Computed values

Task: estimate the r2SCAN+rVV10 result for glassy Al-Y-Si-O (cation ratio Al:Y:Si = 50:26:24) (remark: a learned potential made the glass).
Answer: mass density 3.560 g cm⁻³, Young's modulus 113 GPa, cation coordination number (mean) 4.88, average distance between bonded atoms 1.944 Å and per-atom formation energy -3.33 eV per atom

Task: estimate the r2SCAN+rVV10 result for glassy Y-doped SiO₂ (17 cation % Y) (remark: a learned potential made the glass).
Answer: mass density 2.799 g cm⁻³, Young's modulus 76.5 GPa, cation coordination number (mean) 4.33, average distance between bonded atoms 1.779 Å and per-atom formation energy -3.11 eV per atom

Task: estimate the r2SCAN+rVV10 result for glassy Ta-Si-O (cation ratio Ta:Si = 56:44) (remark: a learned potential made the glass).
Answer: mass density 5.160 g cm⁻³, Young's modulus 76.8 GPa, cation coordination number (mean) 4.79, average distance between bonded atoms 1.818 Å and per-atom formation energy -2.99 eV per atom

Q: What does r2SCAN+rVV10 give for glassy Nb-doped ZrO₂ (22 cation % Nb) (remark: a learned potential made the glass)?
A: The mass density is 5.312 g cm⁻³, the Young's modulus is 121 GPa, the cation coordination number (mean) is 6.41, the average distance between bonded atoms is 2.100 Å and the per-atom formation energy is -3.47 eV per atom.

Q: What does r2SCAN+rVV10 give for glassy germanium-antimony-sulfur (22 at.% Ge, 36 at.% Sb and 42 at.% S) (remark: a learned potential made the glass)?
A: The mass density is 4.405 g cm⁻³, the Young's modulus is 27.8 GPa, the average atomic coordination is 2.85, the average distance between bonded atoms is 2.523 Å and the per-atom formation energy is -0.104 eV per atom.

Task: estimate the r2SCAN+rVV10 result for glassy Si₂₆.₉B₅.₇Zr₂.₈O₅₈.₂N₆.₅ (remark: a learned potential made the glass).
Answer: mass density 2.463 g cm⁻³, Young's modulus 69.0 GPa, cation coordination number (mean) 3.91, average distance between bonded atoms 1.647 Å and per-atom formation energy -2.72 eV per atom

Task: estimate the r2SCAN+rVV10 result for glassy Si₂₈.₄B₆.₇O₆₁N₃.₉ (remark: a learned potential made the glass).
Answer: mass density 2.218 g cm⁻³, Young's modulus 60.8 GPa, cation coordination number (mean) 3.78, average distance between bonded atoms 1.591 Å and per-atom formation energy -2.73 eV per atom

Task: estimate the r2SCAN+rVV10 result for glassy Hf-Ti-Y-O (cation ratio Hf:Ti:Y = 55:30:15) (remark: a learned potential made the glass).
Answer: mass density 7.279 g cm⁻³, Young's modulus 125 GPa, cation coordination number (mean) 6.32, average distance between bonded atoms 2.103 Å and per-atom formation energy -3.63 eV per atom

Q: What does r2SCAN+rVV10 give for amorphous Si50B39Mg11 oxide (remark: a learned potential made the glass)?
A: The mass density is 2.128 g cm⁻³, the Young's modulus is 47.6 GPa, the cation coordination number (mean) is 3.67, the average distance between bonded atoms is 1.593 Å and the per-atom formation energy is -2.79 eV per atom.

Task: estimate the r2SCAN+rVV10 result for amorphous Hf55Al45 oxide (remark: a learned potential made the glass).
Answer: mass density 7.236 g cm⁻³, Young's modulus 163 GPa, cation coordination number (mean) 5.65, average distance between bonded atoms 1.997 Å and per-atom formation energy -3.52 eV per atom

Q: What does r2SCAN+rVV10 give for glassy (Zr₀.₇₆Hf₀.₁₂Ti₀.₁₂)O₂ (remark: a learned potential made the glass)?
A: The mass density is 5.841 g cm⁻³, the Young's modulus is 143 GPa, the cation coordination number (mean) is 6.54, the average distance between bonded atoms is 2.115 Å and the per-atom formation energy is -3.63 eV per atom.

Task: estimate the a learned potential result for glassy germanium-tellurium-selenium (31 at.% Ge, 56.6 at.% Te and 12.4 at.% Se).
Answer: mass density 5.082 g cm⁻³, total atomic number density 29.28 atoms/nm³ and average coordination number Z 2.704

Q: What does r2SCAN+rVV10 give for glassy Al-doped HfO₂ (17 cation % Al) (remark: a learned potential made the glass)?
A: The mass density is 8.753 g cm⁻³, the Young's modulus is 169 GPa, the cation coordination number (mean) is 6.17, the average distance between bonded atoms is 2.068 Å and the per-atom formation energy is -3.66 eV per atom.

Task: estimate the r2SCAN+rVV10 result for glassy Ga-Zn-O (cation ratio Ga:Zn = 50:50) (remark: a learned potential made the glass).
Answer: mass density 5.316 g cm⁻³, Young's modulus 100 GPa, cation coordination number (mean) 4.36, average distance between bonded atoms 1.933 Å and per-atom formation energy -1.80 eV per atom

Q: What does r2SCAN meta-GGA give for melt-quenched amorphous nickel-titanium-zirconium-cobalt (50 at.% Ni, 21 at.% Ti, 21 at.% Zr and 8 at.% Co) (remark: a learned potential made the glass)?
A: The mass density is 7.433 g cm⁻³, the average atomic coordination is 12.2, the average distance between bonded atoms is 2.718 Å and the per-atom formation energy is -0.291 eV per atom.

Task: estimate the a learned potential result for glassy germanium-antimony-tellurium-sulfur (30 at.% Ge, 22 at.% Sb, 34.6 at.% Te and 13.4 at.% S).
Answer: mass density 5.271 g cm⁻³, total atomic number density 32.73 atoms/nm³ and average coordination number Z 3.038

Q: What does r2SCAN+rVV10 give for glassy B-K-Si-O (cation ratio B:K:Si = 66:18:16) (remark: a learned potential made the glass)?
A: The mass density is 2.124 g cm⁻³, the Young's modulus is 28.8 GPa, the cation coordination number (mean) is 4.18, the average distance between bonded atoms is 1.949 Å and the per-atom formation energy is -2.60 eV per atom.

Task: estimate the r2SCAN+rVV10 result for amorphous Ge16Te50S34 (remark: a learned potential made the glass).
Answer: mass density 4.443 g cm⁻³, Young's modulus 18.4 GPa, average atomic coordination 2.37, average distance between bonded atoms 2.487 Å and per-atom formation energy -0.0621 eV per atom

Task: estimate the r2SCAN+rVV10 result for glassy IGZO (In:Ga:Zn = 37:32:31) (remark: a learned potential made the glass).
Answer: mass density 6.099 g cm⁻³, Young's modulus 102 GPa, cation coordination number (mean) 4.90, average distance between bonded atoms 2.035 Å and per-atom formation energy -1.80 eV per atom

Task: estimate the r2SCAN+rVV10 result for amorphous Sn57Zn35W8 oxide (remark: a learned potential made the glass).
Answer: mass density 6.409 g cm⁻³, Young's modulus 112 GPa, cation coordination number (mean) 5.32, average distance between bonded atoms 2.028 Å and per-atom formation energy -1.76 eV per atom

Task: estimate the r2SCAN+rVV10 result for glassy Hf₁₆.₂La₁₁.₅Al₁₀.₈O₅₂.₉N₈.₆ (remark: a learned potential made the glass).
Answer: mass density 6.931 g cm⁻³, Young's modulus 113 GPa, cation coordination number (mean) 5.81, average distance between bonded atoms 2.200 Å and per-atom formation energy -3.31 eV per atom

Task: estimate the r2SCAN+rVV10 result for amorphous Zn75Si25 oxide (remark: a learned potential made the glass).
Answer: mass density 4.585 g cm⁻³, Young's modulus 87.0 GPa, cation coordination number (mean) 4.17, average distance between bonded atoms 1.899 Å and per-atom formation energy -2.03 eV per atom

Q: What does r2SCAN meta-GGA give for melt-quenched amorphous zirconium-nickel-titanium (66 at.% Zr, 25 at.% Ni and 9 at.% Ti) (remark: a learned potential made the glass)?
A: The mass density is 6.800 g cm⁻³, the average atomic coordination is 12.4, the average distance between bonded atoms is 3.021 Å and the per-atom formation energy is -0.112 eV per atom.

Task: estimate the r2SCAN+rVV10 result for glassy Al-Na-O (cation ratio Al:Na = 65:35) (remark: a learned potential made the glass).
Answer: mass density 2.662 g cm⁻³, Young's modulus 87.3 GPa, cation coordination number (mean) 4.49, average distance between bonded atoms 2.025 Å and per-atom formation energy -2.92 eV per atom